Calculated properties

1. KAgCdSe2 in P-1, #2, substitutional Bi on the Se site, 1 in 12: DFT (r2SCAN) net spin magnetic moment per cell 1 μB, maximum local spin moment 0.274 μB
2. alpha-elemental tin, substitutional Mo dopant, 1 in 32: r2SCAN+rVV10 net spin magnetic moment per cell 2.005 μB, maximum local spin moment 1.899 μB
3. scandium monosilicate in I4_1/amd, #141, neutral Si vacancy, 32-atom cell: BEEF-vdW net spin magnetic moment per cell 4.001 μB, maximum local spin moment 0.705 μB
4. Rb4CuSi2O7 in P-1, #2, neutral interstitial Rb, 28-atom cell: WC net spin magnetic moment per cell 1 μB, maximum local spin moment 0.491 μB